1. tetragonal Ca4AsBiO (I4mm), substitutional N impurity at the O site, 1 in 5: HSE06 substitution energy E_sub 5.06 eV
2. zinc-blende MgSe (F-43m), Sn substituting for Mg, 1 in 27: GGA-PBEsol substitution energy E_sub 2.61 eV
3. monoclinic ordered Cs0.5Rb1.5ZnSn (Pm), substitutional Li impurity at the Zn site, 1 in 8: GGA-PBEsol substitution energy E_sub 0.19 eV
4. cubic YScAgZn intermetallic (F-43m), substitutional Mg impurity at the Zn site, 1 in 8: GGA-PBEsol substitution energy E_sub 0.68 eV
5. AlB2-type tantalum diboride, substitutional Nb impurity at the Ta site, 1 in 8: optB88-vdW (remark: doubtful: it includes the strain energy of another functional's geometry) substitution energy E_sub -0.15 eV
6. SrZrP2O8 (P-1), S substituting for O (site 7 of 8), 1 in 32: GGA-PBEsol (remark: doubtful: the cell isn't fully relaxed) substitution energy E_sub 3.65 eV
7. triclinic copper zinc indium sulfide (CuZn3InS5) (P1), substitutional Si impurity at the In site (site 1 of 2), 1 in 4: r²SCAN substitution energy E_sub 2.05 eV
8. stannite Cu2ZnGeTe4, substitutional Rh impurity at the Ge site, 1 in 5: r2SCAN+D3(BJ)-ATM (remark: doubtful) substitution energy E_sub 0.63 eV
9. cubic HfFeCo4 intermetallic (F-43m), substitutional Ni impurity at the Co site, 1 in 16: MACE-MPA-0 (machine-learned potential) substitution energy E_sub -0.11 eV
10. A15 Nb3Au, substitutional In impurity at the Au site, 1 in 8: HSE06 substitution energy E_sub 0.03 eV
11. β-magnesium molybdate, substitutional P impurity at the O site (site 1 of 5), 1 in 32: GGA-PBEsol substitution energy E_sub 7.34 eV
12. ScInGa2N4 (C2/m), Cd substituting for Ga, 1 in 8: GGA-PBEsol substitution energy E_sub 2.64 eV
13. hexagonal Ti5Sn3 intermetallic (P6_3/mcm), substitutional Pb impurity at the Sn site, 1 in 12: GGA-PBEsol substitution energy E_sub 0.91 eV
14. rhombohedral LaFAt2 (R3m), substitutional S impurity at the At site (site 1 of 2), 1 in 14: r2SCAN+D3(BJ) substitution energy E_sub 1.44 eV
15. tetragonal MgAg2GeS4 (I-4), substitutional Pb impurity at the Ge site, 1 in 5: GGA-PBEsol substitution energy E_sub 1.10 eV
16. tetragonal Ir3Ga2Al intermetallic (P4/mmm), substitutional Si impurity at the Ga site, 1 in 8: HSE06 substitution energy E_sub 0.34 eV
17. triclinic palladium selenide (Pd3Se4) (P-1), substitutional Te impurity at the Se site (5-fold site), 1 in 20: GGA-PBEsol substitution energy E_sub 0.05 eV
18. orthorhombic ordered Ga0.375Al0.625P0.625Sb0.375 (Pmm2), substitutional B impurity at the Al site (site 2 of 5), 1 in 10: r²SCAN substitution energy E_sub 1.89 eV
19. cubic MgScCu2 intermetallic (Fm-3m), substitutional Sn impurity at the Mg site, 1 in 8: HSE06 substitution energy E_sub -1.08 eV
20. monoclinic strontium aluminum arsenide (Sr3Al2As4) (C2/c), substitutional Cd impurity at the Al site, 1 in 8: r2SCAN+rVV10 (remark: doubtful: it includes the strain energy of another functional's geometry) substitution energy E_sub 1.51 eV
21. tetragonal silver copper aluminum selenide (Ag2CuAlSe4) (I-4), substitutional Co impurity at the Cu site, 1 in 4: SevenNet-0 (machine-learned potential) substitution energy E_sub 0.01 eV
22. NbCo4Al (F-43m), Cd substituting for Al, 1 in 4: HSE06 substitution energy E_sub 0.94 eV
23. L12 NbRu3, substitutional Cr impurity at the Nb site, 1 in 8: SevenNet-0 (machine-learned potential) substitution energy E_sub 0.76 eV
24. kesterite-type copper zinc tin sulphide, substitutional Be impurity at the Zn site, 1 in 4: BEEF-vdW (remark: doubtful) substitution energy E_sub -0.23 eV